PBEsol predicts that GeSi$_{3}$C$_{4}$ (4H polytype, thickness 10 µm, dopant density 1E+16 cm-3) has an energy above the parent binary compounds of 97.3 meV atom⁻¹.
PBEsol gives GaAs with a dopant density of 3 × 10¹⁶ cm⁻³ over a thickness of 1 µm an energy above the parent binary compounds of 0.0 meV atom⁻¹.
PBEsol gives 3C-C (thickness 10 µm, doping 5e15 cm⁻³) an energy above the parent binary compounds of 0.0 meV atom⁻¹.
PBEsol predicts that GaIn$_{3}$As$_{4}$ under −1.15% strain has an energy above the parent binary compounds of 13.2 meV atom⁻¹.
PBEsol predicts that 2H-BP (thickness 20 µm, doping 7e15 cm⁻³) has an energy above the parent binary compounds of 7.2 meV atom⁻¹.
PBEsol predicts that a system of composition AlInSb$_{2}$ has an energy above the parent binary compounds of 6.7 meV atom⁻¹.
PBEsol gives AlGa$_{3}$As$_{3}$P (1.4 µm, 1e15 cm⁻³ doping) an energy above the parent binary compounds of 18.3 meV atom⁻¹.
PBEsol gives Ga3InSb4 at −2% strain an energy above the parent binary compounds of 13.3 meV atom⁻¹.
PBEsol predicts that In$_{2}$AsP under +1.8% strain has an energy above the parent binary compounds of 5.9 meV atom⁻¹.
PBEsol gives Ga$_{4}$AsP$_{3}$ (0.5 µm, 1e15 cm⁻³ doping) an energy above the parent binary compounds of 6.5 meV atom⁻¹.
PBEsol predicts that AlGa$_{3}$Sb$_{4}$ under +1.8% strain has an energy above the parent binary compounds of 3.2 meV atom⁻¹.
PBEsol predicts that GaSb under −2% strain has an energy above the parent binary compounds of 0.0 meV atom⁻¹.
PBEsol gives 10 µm of 4H-SiC, doped to 1e16 cm⁻³ an energy above the parent binary compounds of 0.0 meV atom⁻¹.
PBEsol predicts that 10 µm of 3C-AlN, doped to 2e15 cm⁻³ has an energy above the parent binary compounds of 22.7 meV atom⁻¹.
PBEsol gives AlIn$_{3}$As$_{4}$ under +2% strain an energy above the parent binary compounds of 7.7 meV atom⁻¹.
PBEsol predicts that 20 µm of 3C-Ga3InN4, doped to 5e15 cm⁻³ has an energy above the parent binary compounds of 49.4 meV atom⁻¹.
PBEsol predicts that a 4H-BN drift region 10 µm thick with a doping level of 2 × 10¹⁵ cm⁻³ has an energy above the parent binary compounds of 6.9 meV atom⁻¹.
PBEsol predicts that AlInP$_{2}$ (0.7 µm, 1e15 cm⁻³ doping) has an energy above the parent binary compounds of 10.8 meV atom⁻¹.
PBEsol predicts that AlGaAsP (1.5 µm, 1e15 cm⁻³ doping) has an energy above the parent binary compounds of 24.0 meV atom⁻¹.
PBEsol predicts that 2H-BAs (thickness 20 µm, doping 3e15 cm⁻³) has an energy above the parent binary compounds of 5.1 meV atom⁻¹.
PBEsol gives Ga$_{2}$AsP with a dopant density of 1.5 × 10¹⁶ cm⁻³ over a thickness of 1.4 µm an energy above the parent binary compounds of 8.4 meV atom⁻¹.
PBEsol gives GaP (0.7 µm, 1e15 cm⁻³ doping) an energy above the parent binary compounds of 0.0 meV atom⁻¹.
PBEsol gives 15 µm of 2H-GaN, doped to 8e15 cm⁻³ an energy above the parent binary compounds of 0.0 meV atom⁻¹.
PBEsol predicts that Ga$_{3}$InAs$_{4}$ under +0.45% strain has an energy above the parent binary compounds of 17.3 meV atom⁻¹.
PBEsol predicts that InSb at −2% strain has an energy above the parent binary compounds of 0.0 meV atom⁻¹.
PBEsol predicts that 0.7 µm of AlAs, doped to 5e15 cm⁻³ has an energy above the parent binary compounds of 0.0 meV atom⁻¹.
PBEsol gives a 5-µm-thick 3C-AlGaN$_{2}$ drift layer with a doping concentration of 1.8 × 10¹⁶ cm⁻³ an energy above the parent binary compounds of 16.0 meV atom⁻¹.
PBEsol predicts that AlGa$_{2}$InSb$_{4}$ under −1% strain has an energy above the parent binary compounds of 12.7 meV atom⁻¹.
PBEsol gives 4 µm of 4H-Al3GaN4, doped to 2e15 cm⁻³ an energy above the parent binary compounds of 12.8 meV atom⁻¹.
PBEsol predicts that 40 µm of 3C-AlGa3N4, doped to 2e15 cm⁻³ has an energy above the parent binary compounds of 11.9 meV atom⁻¹.
PBEsol predicts that AlGa$_{3}$As$_{4}$ (1 µm, 1e15 cm⁻³ doping) has an energy above the parent binary compounds of 3.4 meV atom⁻¹.
PBEsol gives AlSb (1.5 µm, 1e15 cm⁻³ doping) an energy above the parent binary compounds of 0.0 meV atom⁻¹.